[DFT-r2SCAN] ScTi2N2 (Immm): first-stage gravimetric Cu uptake capacity = 87.9 %
[DFT-r2SCAN] AlN₃Y₄ (P6₃/mmc, #194): first-stage gravimetric Cu uptake capacity = 15.0 %